First-principles data

- Sc2GaAlO6 (R3, #146), at a pressure of 5 GPa: PBEsol (remark: doubtful) direction-averaged hole mass mh (harmonic mean) 1.091 m₀
- ordered Sc0.5Ga0.5N (R-3m, #166), under uniaxial strain of +3% in the [11-20] direction: LDA direction-averaged hole mass mh (harmonic mean) 0.648 m₀
- GeSi4C5 (I-4): GFN1-xTB (tight binding) direction-averaged hole mass mh (harmonic mean) 0.701 m₀, Hill-averaged shear modulus GH 132.0 GPa, polycrystalline Young's modulus (Hill) 323.5 GPa, c11 346.6 GPa, c12 107.0 GPa
- SrTiO3 (R3m, #160): LAK (remark: doubtful) direction-averaged hole mass mh (harmonic mean) 1.187 m₀